DFT results

BaPt2Cu2 (I4/mmm) by AM05 -> D(E) averaged from about 0.2 eV below to about 0.2 eV above EF 0.396 states/eV per atom
AsScSeTe₂ (R3̄m, rhombohedral) by r²SCAN+rVV10 -> hole conductivity effective mass (directional harmonic mean) 0.242 m_0